Simulation summary

## Mo(110) slab with a p(2×1) array of O adatoms in threefold-coordinated hollows (½ monolayer), surface Mo atom (bonded to O and 10 Mo, and to 2 O of the adsorbate; 1.1 Å below the adsorbate-free surface's top heavy atom) beside reacted acetylacetone (enol) (split into C5H7O2 (on Mo) and H (on Mo)), coverage 0.89 per nm²
r²SCAN ΔSCF on r²SCAN+rVV10 geometries results
remark: its lab check passed, but had no case like this; other products may be lower
molybdenum 3d5/2 electron binding energy below the Fermi level after calibration against a single experimental peak: 228.41 eV
Mo 3d5/2 relative binding energy (substrate line set to zero): 0.51 eV
initial-state term of ΔE_B(Mo 3d5/2) relative to the substrate line: 0.64 eV
Mo 3d5/2 final-state shift vs. the substrate line: -0.13 eV